Q: What does PBEsol ΔSCF on r2SCAN+rVV10 geometries give for a Cl atom (in Cl2Si; bonded to Si; one of 2 alike) of the adsorbed product of the step O-Si(nPr)Cl2* + H → O-SiCl2* + C3H8 (earlier: Si(nPr)Cl3 binds at O-H and loses Cl as HCl) on α-cristobalite SiO2(101) with 4.9 single silanols per nm² (coverage 0.61 per nm²) (remark: its lab check passed, but had no case like this; the product may have lower forms)?
A: The EB(Cl 2p3/2) (adsorbate-free surface E_vac = 0, calibrated to one experimental line) is 205.75 eV.

Task: estimate the HISS result for near-interface H interstitial in nitrided SiO2/4H-SiC on the polar faces (4.9 Å into the 4H-SiC from interface 1, the Si face, (0001), of 4H-SiC against nitrided SiO2, bonded to 1 C + 1 Si at charge +1, bonded to 2 Si at charge -1) (remark: one site in one model; its depth differs with its charge; the same calculation in HSE06 missed its lab check).
Answer: Et − Ev (+1/-1), 4H-SiC 2.32 eV

Task: estimate the r²SCAN result for O(i)-V(Si) in β-Si3N4 in P63/m (charge +3, C1 symmetry, local vibrational mode: the only one, mostly of atoms other than the defect's O).
Answer: harmonic frequency ω 1196 cm^-1 and harmonic vibrational frequency with one ¹⁴N atom 1.39 Å from the defect's O replaced by ¹⁵N 1174 cm^-1

Task: estimate the HSE06 on r2SCAN geometries result for an interstitial Cu solute atom in hydrogen-containing amorphous silicon nitride (SiN:H, 20% H) (q = 0, mean over supercells) (remark: not checked against measurements; the glass is a bond-switching model; charge or spin leaves the guest in some cells; the guest binds to a flaw of the glass in some cells).
Answer: migration energy barrier to a distance of 10 Å, referenced to the lowest site 1.44 eV

Q: What does r2SCAN-D4//ωB97X-D3(BJ) give for the gas-phase dissociative ionization e⁻ + PhEt → Ph + C2H5⁺ + 2 e⁻ (parent molecule: ethylbenzene)?
A: The thermochemical onset at 0 K is 12.21 eV.

Q: What does rev-vdW-DF2 give for the reaction RuF2* → RuF* + F* on Ru(0001) (remark: this method puts whole depositions too far uphill)?
A: The ΔrE for separately adsorbed species is -0.41 eV.

Task: estimate the ωB97M-V//r2SCAN+rVV10 result for CO2 on the unpassivated (111) face of bixbyite-phase In2O3 (coverage 0.56 × 10¹⁴ cm⁻², molecular state).
Answer: adsorption energy (negative if bound) -0.90 eV

Task: estimate the optB88-vdW//r2SCAN+rVV10 result for the reaction MoCl5 → MoCl4* + Cl* at a full inhibitor layer of trimethoxy(propyl)silane (bound by Si(nPr)(OMe)3 → SiC5H13O2* + CH2O* + ½ H2; 2.0 per nm²) on bare Mo(110) (1.54 nm² cell) (remark: not checked against measurements; the inhibitors move aside, over an unknown barrier).
Answer: ΔE_rxn (separated reactants → adsorbed products) -3.53 eV

Task: estimate the RPBE-D3//r2SCAN+rVV10 result for BH3 on fluorinated α-Al2O3(0001), bridging F density 15.3 × 10¹⁴ cm⁻² (coverage 0.73 × 10¹⁴ cm⁻², molecular state) (remark: not checked against measurements; counts from the monomer, though the vapour can be largely dimers).
Answer: adsorption energy (negative if bound) -0.15 eV

Q: What does r²SCAN give for the point defect V(Ca) in CaSi in Cmcm?
A: The point-defect relaxation volume from a 192-site supercell calculation is -2.2 Å³ and the shortest vacancy–Si distance is 3.12 Å.

Task: estimate the RPBE//r2SCAN+rVV10 result for the reaction Si2H6(g) + H* → SiH3* + SiH4(g) (exchange with a surface group; the molecule's Si atom gives one of its own H atoms to the leaving group, and takes the surface's) at a surface Si atom at a step's edge on stepped H-covered Si(001)-(2×1) with SB steps of the nonrebonded type (surface supercell of 4.73 nm²) (remark: not checked against measurements).
Answer: E_ads of the unreacted molecule (negative = bound) 0.20 eV, ΔE_rxn from the separated reactants to the separated products 0.20 eV, energy change from separated reactants to products still adsorbed on the surface 0.34 eV and ΔE_des of the gaseous product -0.14 eV

Q: What does HSE06 on r2SCAN geometries give for a Zn atom (bonded to 4 O; 3.72 Å from the defect) at an O vacancy (charge 0; the missing O was bonded to 1 In, 1 Ga and 2 Zn; nearest metals In at 1.5 Å, Ga at 1.8 Å, Zn at 1.8 Å, Zn at 2.8 Å and Ga at 3.7 Å) in amorphous multicomponent oxide with In, Ga and Zn cations in a mole ratio of 2:1:1 (remark: such values missed their lab check; a learned potential made the glass)?
A: The ⁶⁷Zn quadrupolar coupling constant C_Q is 30.9 MHz.

Task: estimate the rev-vdW-DF2 result for SiCH3 on W(110).
Answer: sum of net atomic Bader charges over the adsorbate -0.19 e, adsorption-induced work function change at a coverage of one adsorbate per 1.14 nm² -0.33 eV and highest harmonic vibrational frequency of the adsorbate 3032 cm^-1

Q: What does rev-vdW-DF2 give for CCO* → C2* + O* on Ir(111)?
A: The breaking C-O bond distance at the TS is 1.88 Å, the TS imaginary mode frequency with a frozen slab (absolute value) is 459 cm^-1, the q_ads(TS), net Bader charge is -1.16 e and the ZPE correction to the forward barrier is -0.10 eV.

Task: estimate the GGA-PBEsol result for Al-doped rutile TiO2 with 2 Al replacing Ti and 1 O vacancy per 16 formula units (lowest-energy arrangement considered, (101) film with in-plane lattice parameters fixed to those of MoO2, SG P1) (remark: not checked against measurements; the rutile cell can't hold a distortion that may lower it; for one orientation of the dopants).
Answer: min. optical phonon freq. at Γ (47 atoms/cell, no NAC) 49 cm^-1 and highest optic-mode wavenumber at the Brillouin-zone centre (cell of 47 atoms, LO–TO splitting omitted) 853 cm^-1

Q: What does B2GP-PLYP-D3(BJ)//ωB97X-D3(BJ) give for the gas-phase dissociative ionization e⁻ + Nb(NtBu)F2 → Nb(NtBu)F + F⁺ + 2 e⁻ (remark: not checked against measurements)?
A: The thermochemical onset at 0 K is 23.81 eV.

Task: estimate the HSE06 ΔSCF on r2SCAN geometries result for the point defect Li(i) in wurtzite GaN (charge +1, atom: Li with 3 N at 1.95 Å and 6 Ga at 2.32 to 2.40 Å, part of the defect) (remark: such values missed their lab check, which had only other elements).
Answer: ΔEB(Li 1s) relative to Li_Ga (q = -2) 3.99 eV

Q: What does transition-state theory on optB88-vdW//r2SCAN+rVV10 give for the reaction Ru(EtCp)2 → Ru(EtCp)* + EtCp* (Ru(EtCp)2 = bis(ethylcyclopentadienyl)ruthenium) at a full inhibitor layer of acetylacetone (enol) (bound by Hacac → C5H7O2* + ½ H2; 2.7 per nm²) on bare Co(0001) surface (10 Pa gas pressure, 1.47 nm² cell) (remark: not checked against measurements; from a constrained structure, not a true saddle; the final products' energy is unknown; with estimated vibrations)?
A: The log10 of the site-normalised net rate (s⁻¹) at 150 °C, parallel reactions not considered is -49.3, the log10 of the site-normalised net rate (s⁻¹) at 250 °C, parallel reactions not considered is -40.1 and the log10 of the site-normalised net rate (s⁻¹) at 350 °C, parallel reactions not considered is -33.8.

Task: estimate the PBE0-D3(BJ)//ωB97X-D3(BJ) result for the OH⁺ + AsO + 2e⁻ fragmentation channel of gas-phase AsO(OH) under electron impact (remark: not checked against measurements).
Answer: thermochemical onset at 0 K 16.82 eV

Task: estimate the optB88-vdW//rev-vdW-DF2 result for the reaction Ti(NH)I4* → Ti(HI)NI3* on N/Ti-terminated TiN(100) (remark: the same calculation in rev-vdW-DF2 missed its lab check; a much lower path may exist; only an estimate, as no saddle converged).
Answer: transition-state energy relative to the adsorbed reactant 4.29 eV

Q: What does r²SCAN give for an H atom (neighbours Zn at 1.58 Å (which has 2 O), Zn at 1.69 Å (3 O); nearest O at 2.47 and 2.68 Å) at interstitial H (charge -1; as H on metal; nearest metals Zn at 1.6 Å, Zn at 1.7 Å, Zn at 2.4 Å, Zn at 2.8 Å and Ga at 3.5 Å) in amorphous Ga-Zn oxide (Ga:Zn = 2:1) (remark: such values missed their lab check, which had only other elements; a learned potential made the glass; usually not the lowest form at this charge; includes a lasting rearrangement of the glass)?
A: The ²H NMR quadrupolar coupling parameter C_Q is 0.066 MHz and the η (EFG) is 0.53.

Q: What does PBE0-D3(BJ) on r2SCAN+rVV10 geometries give for the reaction Si-O + H2O → Si-OH + H-O of one molecule with one Si-O bond in MgSiO3 in the amorphous state (attack on Si with 4 O ligands, at one bond of length 1.55 Å selected for a low TS, leaving O attached to 1 Si and 1 Mg at 151° relative to the bond) (remark: barely checked against measurements; a learned potential made the glass; other bonds change too; probably about 0.2 eV too low, to judge by coupled cluster on molecules; the search is unsure in glasses with a metal; includes the molecule's move from another atom, where it may react more easily; the attacked bond doesn't fully break)?
A: The reaction barrier measured from the molecule's most stable state beside the bond is 0.49 eV.

Task: estimate the r2SCAN+rVV10 result for a single adsorbed Rh atom on Rh(111) surface-alloyed with Ag to 25% of the top layer (remark: not checked against measurements; functionals disagree on its spin; the slab's magnetism may be an artefact; the added element's arrangement is assumed).
Answer: minimum activation energy for surface diffusion by hopping 0.847 eV and Ea (exchange mechanism, adatom with surface atom) 1.337 eV

Q: What does r²SCAN give for R3m InGaZnO4 with Hf substituted for 6.25% of the Zn atoms (7.7×10²⁰ cm⁻³) (Ga and Zn ordered into separate layers, periodic impurities in the neutral charge state, lattice vectors from r2SCAN before doping, SOC off) (remark: the same calculation in HSE06 missed its lab check)?
A: The calculated Δ(EC − EV) of the pristine host with the same density n of jellium-compensated electrons is 0.000 eV, the shift of the absorption edge to higher energy in the dopant-free host with the same number of extra electrons in jellium is 1.447 eV, the Drude effective mass of the pure host with as many conduction electrons on a homogeneous positive background is 0.497 m₀ and the unscreened plasma frequency of the undoped host with the same number of electrons in a jellium background is 2.06 eV.

Q: What does PBE0-D3(BJ)/SMD//B3LYP-D4 give for aqueous-phase Si–O bond scission by H3PO4 + H3O⁺ in the SiO2 model cluster SiF3-OSiH3 (3 additional explicit water molecules, 1 M preassociated etchant, associative pathway) (remark: this method missed its lab check; rough, as its top isn't a saddle)?
A: The Gibbs free energy barrier at 25 °C (largest rise from the reactants or any preceding minimum) is 47.3 kJ mol⁻¹ and the base-10 logarithm of the per-bond Eyring rate in s⁻¹ at 25 °C and a pre-associated etchant concentration of 1 mol L⁻¹ is 4.5.

Task: estimate the PBE0-D3(BJ)//ωB97X-D3(BJ) result for the gas-phase dissociation AlMe(OMe)2 → Al(OMe)2 + CH3 (remark: not checked against measurements).
Answer: bond dissociation energy D_0 3.46 eV

Q: What does HSE give for the point defect V(O) in baddeleyite-type HfO2 (oxygen site having 3 hafnium neighbours, mean distance 2.08 Å, excess of spin-up over spin-down worth 0 μB at charge +2 and 1 μB at charge +1) (remark: such barriers missed their lab check, and real ones can be far lower)?
A: The classical electron capture barrier at charge +2 from the configuration coordinate diagram is 0.16 eV and the Marcus barrier for conduction-band electron capture by the +2 charge state is 0.13 eV.

Task: estimate the r2SCAN+rVV10 result for NF3 adsorbate on the clean (0001) surface of titanium (coverage 0.84 × 10¹⁴ cm⁻², molecular state) (remark: the slab's magnetism is unchecked; the slab's magnetism is probably much exaggerated; at best metastable, as a reacted form is lower in r2SCAN+rVV10).
Answer: change in work function on adsorption (ΔΦ) -0.12 eV and absolute value of the Hirshfeld magnetic moment on the adsorbate 0.22 μB

Task: estimate the HSE06 (partly with r2SCAN force constants) + T-matrix and Boltzmann transport result for the point defect Mn(Si) in 3C-SiC in F-43m (+1 charge state with 2 unpaired e⁻, excluding scattering by free carriers) (remark: the same calculation in r2SCAN missed its lab check on dopants that give free carriers; the defect's scattering is probably a little low; leaves out scattering by the defect's spin or reorientation; may not be converged in the phonon mesh; from a small supercell, whose images affect the defect strongly).
Answer: defect concentration nd that lowers κL by 10% at room temperature 5.6e+18 cm^-3 and defect concentration nd that lowers κL by 50% at room temperature 1.1e+20 cm^-3

Task: estimate the LAK ΔSCF on r2SCAN geometries result for an In atom (with a share of the trapped electrons; neighbours O at 2.22, 2.22, 2.35 and 2.43 Å; nearest metal Zn at 2.69 Å; 1.93 Å from the defect) at an O vacancy holding one H (charge -1; as H on metal; the missing O was bonded to 1 In and 3 Zn; nearest metals In at 1.9 Å, Zn at 1.9 Å, Zn at 2.3 Å, Zn at 2.4 Å and Zn at 3.6 Å) in indium zinc oxide (amorphous, 1 In per 2 Zn) (remark: not checked against measurements; a learned potential made the glass; it may ionize in a larger cell; metals trap two of the electrons, and in HSE06 such forms are almost never as stable as charge +1; without the cell's charged background, about 0.2 eV higher per unit of positive charge).
Answer: In 3d core-level shift (CLS) from the mean In binding energy in the pristine film -0.59 eV

Task: estimate the r2SCAN with semicore states result for a Zn atom (bonded to 4 O at 1.90 to 2.01 Å) (the lower in coupling of 2 such) in amorphous Ga-Zn oxide (Ga:Zn = 1:5) (defect-free, quenched sample 2) (remark: such values missed their lab check; a learned potential made the glass).
Answer: ⁶⁷Zn quadrupolar coupling constant C_Q -18.6 MHz

Q: What does LDA give for the P21/c monoclinic phase of ZrO2 with Be dopants at 9.38% of cation sites and charge-neutralizing O vacancies at 4.69% of sites (cell and ions relaxed to zero stress, single Zr29Be3O61 SQS cell) (remark: not checked against measurements)?
A: The mean optical dielectric constant is 4.99.